monteponite (CdO), -0.8% (001) biaxial strain; LAK; computed Eg (direct) 1.332 eV [measured: unstrained CdO (rock salt, Fm-3m): smallest direct gap 2.3 eV]
Ga3AlPSb3 (space group R3m); r2SCAN meta-GGA; a-axis length 4.235 Å; c-axis lattice parameter 41.41 Å; crystallographic density Dx 4.899 g/cc; average distance from each atom to its closest neighbor 2.545 Å
NiCu₃Ga₂ (space group No. 164); PET-OMat-S (machine-learned potential); lowest optical phonon frequency at Γ (imaginary shown as negative) 45.80 cm⁻¹
B1 SrS, uniaxial strain ∥ [111]: +0.8%; PBEsol on HSE06 bands + SOC; electron mobility (directional average, 300 K) 51.27 cm²/(V s); longitudinal electron mobility (parallel to stress, 300 K) 51.26 cm²/(V s); average μe perpendicular to the stress direction at T = 300 K 51.27 cm²/(V s)
In₅Al₂P₄As₃ (space group No. 160), +1.6% (0001) biaxial strain; mTASK; computed band gap 1.64 eV
TaV₂N (space group No. 12); r2SCAN+SOC; computed band gap 0.00 eV
Y2ZnAl3 (space group P3m1); DFT (PBEsol); elastic constant C33 110.9 GPa; elastic constant C44 76.78 GPa; isotropically averaged Drude plasma energy 3.357 eV; bare in-plane plasma frequency ωp,ab 3.725 eV; c-axis Drude plasma frequency 2.457 eV; ρ0λ averaged over transport directions 21.16 10⁻¹⁶ Ω m²
Ga₂O (space group No. 186); WC; electronic DOS in a window of about ±0.2 eV centered on the Fermi energy 0.135 states/eV per atom